| crystal | symmetry | method | electron effective mass [mₑ] |
|---|---|---|---|
| vacancy-ordered double perovskite SnCs2Cl6 | Fm-3m | DFT (PBEsol) | 0.55 |